the gas-phase insertion SiF4 + SiF2 → SiF3SiF3
functional: ωB97X-D3(BJ)
Si···F separation in the product after cleavage of this bond: 3.23 Å
Mayer bond index for the cleaved Si-F bond in the product: 0.00
Si-Si distance (new bond in the product): 2.32 Å
Si-Si Mayer bond order (new bond in the product): 0.91
Si-F distance in the product (new bond): 1.58 Å
Mayer bond order (MBO) of the newly formed Si–F bond in the product: 1.18

H elimination from adsorbed SiH3Cl to adsorbed SiH2Cl on Si-terminated IrSi(011) (lattice axes b < a < c) carrying 5.1 F/nm², cell cross-section 1.57 nm^2
functional: rev-vdW-DF2
d(Si–H) at the transition state for the bond being cleaved: 1.65 Å
rigid-slab imaginary frequency at the first-order saddle point, given as a positive number: 18 cm^-1
Bader charge on the adsorbate in the transition state (net): 0.21 e
ΔE_ZPE‡ for the forward reaction: 0.02 eV

bare Ir(111), ordered monolayer of the amine C12H27N (R-NH2 → RNH2*, R = dodecyl), 4.49 molecules per nm², 2 per cell
functional: BEEF-vdW on rev-vdW-DF2 geometries
remark: this kind of calculation missed its lab check; such changes were mostly too negative
work function change upon coating: -3.38 eV

Co(CH2CHCH2)(CO)2* → Co(CH2CHCH2)(CO)* + CO* on Co/Si-terminated CoSi2(110)
functional: harmonic transition-state theory on RPBE//rev-vdW-DF2
remark: the saddle is mainly another motion than the bond's breaking
log10 of the forward rate constant in s⁻¹ at 200 °C: 6.3
log10 of the forward rate constant in s⁻¹ at 300 °C: 7.4
log10 of the forward rate constant in s⁻¹ at 400 °C: 8.2
log10 of the backward rate constant in site⁻¹ s⁻¹ at 300 °C and unit coverages: 3.6

amorphous In-Ga-Zn-O (In:Ga:Zn = 1:1:2), In atom (bonded to 5 O; 3.20 Å from the defect) at an O vacancy holding two H (charge 0; as two H on metals; the missing O was bonded to 1 Ga and 2 Zn; nearest metals Ga at 1.9 Å, Zn at 1.9 Å, Zn at 2.1 Å, Zn at 3.1 Å and Ga at 3.3 Å)
functional: LAK on r2SCAN geometries
remark: such values missed their lab check, which had only other elements; a learned potential made the glass
C_Q(¹¹⁵In): 116 MHz

gas-phase ion-pair formation e⁻ + SbCl2(OSiMe3) → SbCl(OSiMe3)⁺ + Cl⁻ + e⁻
functional: CCSD(T)//ωB97X-D3(BJ)
remark: not checked against measurements
thermodynamic threshold (T = 0 K): 7.42 eV

reaction Ru(Cp)* → Ru(cyclo[CCHCHCHCH])* + H* on Ru(0001) precovered with 3.9 O per nm², cell cross-section 1.02 nm^2
functional: r2SCAN+rVV10//rev-vdW-DF2
remark: the same calculation in rev-vdW-DF2 missed its lab check on clean surfaces' barriers; an adsorbate's ring lies on the surface, and has nearly left its metal
Ea,rev (from separately adsorbed products): 0.39 eV

adsorbed B atom on PtSi(011) with Si termination, a, b, c labelled so that b < a < c, 1.3 B atoms per square nanometre, lowest-energy site
functional: rev-vdW-DF2
remark: metastable, as a structure with a displaced host atom lies lower
wavenumber ν̃ of the lowest of three localised boron vibrations in a static lattice: 220 cm^-1
median of the three boron vibration frequencies in the rigid-lattice approximation: 421 cm^-1
frozen-host frequency of the hardest of the three vibrational modes of the boron atom: 796 cm^-1

gaseous BH2(OSiMe3), name: (trimethylsiloxy)borane
functional: binary-encounter-Bethe (BEB) theory on G0W0 levels//ωB97X-D3(BJ)
remark: this method missed its lab check
maximum total electron-impact ionization cross section: 16.7 Å²

NiSi2 (Fm-3m), Cd on Si's site
functional: DFT-r2SCAN
q_Bader(Cd): 0.28 e
local magnetic moment on Cd: 0 μ_B
relaxation volume ΔV_rel: 5.8 Å^3
shortest cadmium-nickel distance: 2.50 Å
shortest cadmium-silicon distance: 2.71 Å

wurtzite AlN (#186), pair made of zinc substituting for aluminum and zinc substituting for aluminum (Zn_{Al}–Zn_{Al}), charge 0, spin 1, about Cs symmetry, nucleus: Al with 4 N at 1.87 to 1.90 Å, 2.91 Å from the atom with the most spin
functional: PBEsol on HSE06 geometries
remark: not a gapped ground state in this method; sensitive to the k-mesh
²⁷Al quadrupolar coupling constant: 3.72 MHz
spin density integrated over the atom's Voronoi cell: -0.001 electrons

Y on W's site beside an adatom of H in free-standing monolayer 2H-WS2
functional: DFT-HSE06
remark: the same atoms are lower as another defect; such values missed their lab check
ε(−1/0) − Ev: 0.99 eV
Ec − ε(−1/0): 1.38 eV
vacuum-aligned ε(0/-1): -5.13 eV
ε(−2/−1) − Ev: 2.07 eV
Ec − ε(−2/−1): 0.29 eV
vacuum-aligned ε(-1/-2): -4.04 eV

perovskite BaZrO3 with 1 In_Zr and 1 Ta_Zr substitutions in 8 formula units, most stable configuration found, fully relaxed, P-1 symmetry, pseudocubic a ≤ b ≤ c
functional: PBEsol on r2SCAN+rVV10 geometries
remark: not checked against measurements; its symmetry isn't settled
a-axis Born effective charge averaged over the O atoms: -2.89 e
avg. O Born effective charge (BEC, bb component): -2.89 e
mean O Born charge Z* parallel to the c axis: -2.89 e

one Ar atom on free-standing monolayer 1H-WSe2 with two Se vacancies, one in each face and as close as they can be
functional: transition-state theory on HSE06-D3(BJ) on r2SCAN+rVV10 geometries
remark: not checked against measurements; bonds of the sheet break open; new bonds form within the sheet; rough, by a factor of ten or more; no tunnelling
log10 of the crossing frequency in s⁻¹ through a single pore from the gas at 1 bar, 25 °C: -79.8
log10 of the crossing frequency in s⁻¹ through a single pore from the gas at 1 bar, 400 °C: -31.9

TiSi2(131) (C54 structure) with mixed Si/Ti termination and subsurface interstitial B, Miller indices for a < b < c, boron at 1.4 atoms/nm², lowest-energy site 0–2.15 Å deep
functional: RPBE on rescaled rev-vdW-DF2 geometries
remark: the same calculation in rev-vdW-DF2 missed its lab check on pure metals
B absorption energy E_abs referenced to gas-phase BH3 − 3/2 H2 (negative values are exothermic): -0.88 eV
energy difference ΔE with respect to B at the surface adsorption site: -0.32 eV

amorphous In-Ga-Zn oxide (In:Ga:Zn = 1:3:6), O atom (bonded to 1 Ga and 2 Zn; 3.44 Å from the defect) at interstitial H (charge -1; as H on metal; nearest metals Zn at 1.7 Å, Ga at 1.7 Å, Zn at 2.5 Å, Zn at 2.9 Å and Zn at 3.1 Å)
functional: DFT-r2SCAN
remark: such values missed their lab check; a learned potential made the glass; usually not the lowest form at this charge; the sign means little, as η is near 1
¹⁷O quadrupole coupling C_Q (eQV_zz/h): -2.71 MHz
quadrupolar asymmetry parameter ηQ: 0.99

amorphous Si36O75H6 cell representing SiO2 with one OH per six silicon atoms, reaction Si-O + H2S → Si-SH + H-O of one molecule with one Si-O bond, for cleavage of one 1.61 Å bond selected for a low transition-state energy, where the attacked Si has 4 O neighbors and the departing O has 2 Si neighbors, with an Si–O–Si angle of 140°
functional: r2SCAN+rVV10
remark: the glass is a bond-switching model
zero-point correction ΔE_ZPE for the intact molecule adjacent to the bond before reaction (vs. isolated molecule and pristine glass): 0.04 eV
ΔZPE of reaction (vs. free molecule + bare glass): 0.13 eV

rutile GeO2 (P42/mnm) with Ti at 4.17% of the Ge positions and a dopant density of 1.5 × 10²¹ /cm³, periodic charge-neutral doping, pristine r2SCAN lattice constants, SOC not included
functional: HSE06 on r2SCAN geometries
remark: not checked against measurements
host-band free-carrier density normalised to the dopant density: 0.00
calculated intrinsic band gap of the host material: 3.720 eV
calculated eigenvalue gap between occupied and empty bands of the doped system on the k-mesh used: 3.909 eV

hydroxylated anatase TiO2(001), with 4.7 terminal OH per nm², reaction O-H* + O-Ti(C5H5)(NMe2)2* → (O)2Ti(C5H5)(NMe2)* + HNMe2 (later ligand exchange; following O-H* + TiCp(NMe2)3 → O-Ti(C5H5)(NMe2)2* + HNMe2; the grafted Ti is bonded to one O of the surface), 1.28 nm² cell
functional: RPBE//r2SCAN+rVV10
remark: not checked against measurements
reaction energy to the separated products: -0.64 eV
reaction energy to the separated products at the best site found: -0.86 eV
reaction energy, final state = products on the surface before desorption: 0.32 eV
desorption energy E_des (gaseous product): -0.96 eV

amorphous-state HfOF2, top Hf atom (originally bonded to 6 F) carrying 4 H (the surface has 4 F fewer), 1.39 nm^2 surface supercell
functional: r2SCAN+rVV10
remark: one site of one small amorphous model
atomic charge of Hf from Bader analysis: 2.47 e
total Bader charge of the ligands: -2.20 e
Δz of the Hf atom (positive outward): -0.20 Å
shortest bond length between the Hf atom and the surface: 2.16 Å
number of remaining Hf–surface bonds: 2

Hf2Si2O5N2 with an amorphous structure, one He atom, at one cell's bottleneck, in a ring of 1 Hf, 5 Si, 4 N and 2 O atoms, centred 1.98 Å from the nearest atom of the undisturbed glass, closest contact He to O 2.17 Å
functional: rev-vdW-DF2 on r2SCAN+rVV10 geometries
remark: not checked against measurements; a learned potential made the glass
permeation barrier (highest point on the lowest-barrier path through the glass, relative to the free gas): 0.63 eV
diffusion activation energy ED (maximum along the most favourable pathway through the glass, measured from the most stable site): 0.59 eV

bare Cu(100), Zr atom (bonded to 4 Cl, and to 5 Cu of the surface) of intact adsorbed ZrCl4, coverage 0.99 per nm²
functional: r2SCAN ΔSCF on r2SCAN+rVV10 geometries
remark: its lab check passed, but had no case like this; its calibration, in a metal, may not carry over; less sure for a transition metal in a compound
Zr 3d5/2 BE (vs. EF, one-point calibration to experiment): 180.55 eV

bare (10-10)-oriented GaN surface, ordered monolayer of the carboxylic acid C7HF5O2 (R-COOH → RCOO* + H*, R = pentafluorophenyl, H* on a surface anion)
functional: r2SCAN+rVV10 on rev-vdW-DF2 geometries
remark: not checked against measurements; a small difference, which magnifies errors
incremental reaction energy per added molecule (2.43 → 3.04 nm⁻², negative if exothermic): -4.2 eV
incremental reaction energy per added molecule (3.04 → 4.06 nm⁻², negative if exothermic): -3.1 eV

Mg1 Se8 Zn7 (#216), boron substituting for selenium (B_{Se}), ordered alloy, 16e site, 4 Zn neighbours at a mean 2.47 Å
functional: DFT-HSE06
remark: a charge may not be stable
zero-phonon line for electron capture in charge state 0: 1.31 eV
reorganization energy for electron capture by the q = 0 defect: 1.16 eV
⟨ħω⟩ (e⁻ capture, initial q = 0): 15 meV
HR factor S, lower limit (e⁻ capture, charge state 0): 79.3
classical barrier height Eb for radiationless electron capture at defect charge 0: 0.00 eV